Calculated properties

At the transition-state theory on r2SCAN+rVV10 level, the reaction MoO2Cl2 → MoO2Cl2* (between the inhibitors) at a full inhibitor layer of bis(dimethylamino)dimethylsilane (bound by SiMe2(NMe2)2 → SiC6H17N2* + ½ H2; 1.9 per nm²) on clean Ru(0001) (1.57 nm² cell, gas at 10 Pa) (remark: not checked against measurements; from a constrained structure, not a true saddle; the adsorbed precursor is ionized, so this holds only at about one per cell; the inhibitors move aside, over an unknown barrier; the top may be a constrained point on the way into the layer; with estimated vibrations) shows an Arrhenius activation energy at 400 °C, relative to the adsorbed state of 0.25 eV, a log10 of the prefactor of the reaction from the adsorbed state in s⁻¹ at 400 °C of 12.2 and a lg(k/s⁻¹) for the reaction starting from the adsorbed state, 400 °C of 10.3. According to r2SCAN+rVV10, Gd-substituted wurtzite AlN (16.7% cation-site substitution) ((0001) film at -3% biaxial strain, one quasi-random Al40Gd8N48 cell, single domain) (remark: not checked against measurements) has a C11 of 345 GPa, a C12 of 169 GPa, a C13 of 124 GPa, a C33 of 357 GPa and a C44 of 76 GPa. According to r2SCAN+rVV10, the Ir(111)/double-layer graphene coincidence interface containing Si (one solute atom per 0.83 nm², matched at 13:16 surface cells, rotated by 13.9°, graphene strained by -0.5% and -0.5%) (remark: not checked against measurements; an idealized interface, with no sites tried inside the graphene) has a free-surface segregation energy from a substitutional site in bulk Ir (negative if bound) (solute on the graphene fracture surface) of 4.63 eV. At the transition-state theory on r2SCAN+rVV10 level, pentakis(dimethylamido)tantalum adsorbed on a full inhibitor layer of acetic acid (bound by AcOH → C2H3O2* + ½ H2; 6.7 per nm²), less one molecule per cell, on clean Cu(111) (1.48 nm² cell) (remark: not checked against measurements; with estimated vibrations) shows an E_a(molecular desorption, 250 °C) in the Arrhenius rate law of 0.75 eV, a log10(ν_des / s⁻¹) for desorption of the intact molecule at 250 °C of 19.6, a log10 of the molecular desorption rate constant in s⁻¹ at 150 °C of 10.7 and a log10 of the molecular desorption rate constant in s⁻¹ at 250 °C of 12.4. At the r2SCAN with spin–orbit coupling level, orthorhombic TiRuGe (Ima2) (r2SCAN structure, axes c < a < b) shows a ⟨v_F⟩ of 2.50 ×10⁵ m/s. At the r²SCAN level, a Zn atom (bonded to 4 O; 3.39 Å from the defect) at interstitial H (charge -1; as a hydroxyl; nearest metals Zn at 2.5 Å, Zn at 2.5 Å, Zn at 2.6 Å, Zn at 2.6 Å and Zn at 3.1 Å) in amorphous Ga-Zn oxide (Ga:Zn = 1:5) (remark: such values missed their lab check; a learned potential made the glass; metals trap two of the electrons, and in HSE06 such forms are almost never as stable as charge +1; includes a lasting rearrangement of the glass) shows a ⁶⁷Zn quadrupolar coupling constant C_Q of 19.6 MHz and a quadrupolar asymmetry of 0.75. According to r2SCAN+rVV10, wurtzite GaN with Sc on 41.7% of the cation sites ((0001) film at +2% biaxial strain, one quasi-random Ga28Sc20N48 cell, uniform polarization reversal through the layered hexagonal structure) has a volume per cation at the transition state of 23.27 Å³, an axial ratio c/a of the saddle-point configuration of 1.368 and a calculated band gap (at the transition state) of 2.1 eV. According to r2SCAN+rVV10, vacancy-compensated Ca-doped wurtzite GaN (Ca on 6.25% of cation sites, vacancies on 2.08% of N sites) (stress-free, one quasi-random Ga45Ca3N47 cell) has a V/N_cation of 23.31 Å³, an axial ratio c/a of 1.620 and an internal parameter u averaged over the cell of 0.3799.